First-principles data

tetragonal Li2AuSn2 (001) in I41/amd, 14.7 Å film
functional: PBEsol+D3
remark: doubtful: it includes the strain energy of another functional's geometry
surface formation energy: 1.29 J m⁻²